According to PBE, AsClCuGa (space group No. 9) (-1.5% [010] uniaxial strain) has a lattice constant a of 8.545 Å, a lattice constant b of 7.781 Å, a lattice constant c of 7.092 Å, a density of 4.179 g/cm³, a mean distance to the nearest neighbour of 2.338 Å and a shortest distance from Cl to its first shell of neighbours of 2.301 Å.
According to PBE, ordered CdSe0.5Te0.5 (space group No. 156) (under biaxial strain of +3% in the (0001) plane) has a computed band gap of 0.23 eV.
At the PBE level, AlTaP2Cl2 (space group P2/m) (remark: doubtful) shows a density of states within about 0.2 eV of the Fermi level of 0.498 states/eV per atom.
According to PBEsol, C5Si3Ti2 (space group No. 156) (pressurized to 20 GPa) has a volume of 10.4 Å³ per atom.